We ran r2SCAN+rVV10 on AgCu2VTe4 (space group P-42m, tetragonal) and found that its calculated electronic band gap is 0.63 eV.

We ran DD-RSH-CAM on Li2MgO2 (space group P-3m1) and found that its calculated electronic band gap is 9.06 eV.

When YGaGeO5 (space group Pbam, orthorhombic) is calculated with r2SCAN meta-GGA, the calculated electronic band gap is 4.20 eV.

When PdBrCl (space group P2_1, monoclinic) is calculated with HSE06 hybrid DFT, the calculated electronic band gap is 1.81 eV.

We ran DFT (PBE) on Ta3N4 (space group Pm-3m, cubic) and found that its calculated electronic band gap is 0.00 eV.

When Na2BeZnP2 (space group Ibam, orthorhombic) is calculated with HSE06 hybrid DFT, the calculated electronic band gap is 2.12 eV.

We ran DD-r2SCANH with spin-orbit coupling on PbHClF2 (space group P2_1/m, monoclinic) and found that its calculated electronic band gap is 5.87 eV.

When scheelite-type NaTcO4 is calculated with DD-r2SCANH with spin-orbit coupling, the calculated electronic band gap is 5.83 eV.

When CaMgTi2O6 (space group R3, rhombohedral) is calculated with DD-r2SCANH, the calculated electronic band gap is 5.61 eV.

We ran HSE06 hybrid DFT on NiSiSe (space group Pca2_1, orthorhombic) and found that its calculated electronic band gap is 0.36 eV.

We ran r2SCAN meta-GGA on CsCo2TaSe6 (space group Cm, monoclinic) (nonmagnetic calculation) and found that its calculated electronic band gap is 0.47 eV.

When NaAlSe2 (space group I4/mcm, tetragonal) is calculated with GW (G0W0 from r2SCAN), the calculated electronic band gap is 4.00 eV.